Calculated properties

Crystal & Space group & System & Functional & Result \\
\hline
Zr$_3$Ge & Pm-3m, no. 221 & on the lattice of Ti3Ge & DFT (LDA) & mean density of states in a window of roughly ±0.2 eV centred on E$_F$ 1.021 states/eV per atom; Fermi-surface average of v$_F$ 4.263 10⁵ m/s \\
Al$_6$Zn$_2$Ni & P-62m, no. 189 & - & HISS & mean density of states in a window of roughly ±0.2 eV centred on E$_F$ 0.232 states/eV per atom \\
InNb$_4$C$_2$O & P-6m2, no. 187 & - & rSCAN & mean density of states in a window of roughly ±0.2 eV centred on E$_F$ 0.372 states/eV per atom \\
MoPt & P4/mmm & - & DFT-PBEsol & mean density of states in a window of roughly ±0.2 eV centred on E$_F$ 0.888 states/eV per atom; Fermi-surface average of v$_F$ 4.541 10⁵ m/s; Hill shear modulus 158.7 GPa; E$_{VRH}$ 405.6 GPa; C11 597.9 GPa; C12 105.7 GPa \\
EuGe2-type BaSi$_2$ & - & +2.4% uniaxial strain along [0001] & rSCAN & mean density of states in a window of roughly ±0.2 eV centred on E$_F$ 0.255 states/eV per atom; Fermi-surface average of v$_F$ 5.654 10⁵ m/s \\
InTi & P4/mmm, no. 123 & on the lattice of MnIn & DFT-r2SCAN & mean density of states in a window of roughly ±0.2 eV centred on E$_F$ 0.744 states/eV per atom; Fermi-surface average of v$_F$ 3.892 10⁵ m/s \\
CuHf$_3$ & P4/mmm, no. 123 & on the lattice of Hf3Pd & DFT-PBEsol & mean density of states in a window of roughly ±0.2 eV centred on E$_F$ 0.995 states/eV per atom; Fermi-surface average of v$_F$ 2.905 10⁵ m/s; directionally averaged bare plasma frequency 3.814 eV; ħω_p,ab 4.140 eV; c-axis Drude plasma frequency 3.062 eV; direction-averaged resistivity scaling figure of merit (ρ$_{0λ}$) 11.88 10⁻¹⁶ Ω m² \\
Ti$_2$SnCGe$_2$ & I-4m2, no. 119 & - & DFT (LDA) & mean density of states in a window of roughly ±0.2 eV centred on E$_F$ 0.529 states/eV per atom \\